HSE06 (partly with r2SCAN force constants) + T-matrix run on 3C-SiC, Gd_Si defect, defect charge of -1 (remark: not checked against measurements; the defect's scattering is probably a little low; a charged defect's resonance can depend on the cell's size; from a small supercell, whose images affect the defect strongly) finished: frequency of the lowest phonon-scattering resonance, sharp or broad, determined from scattering phase shifts = 3.2 THz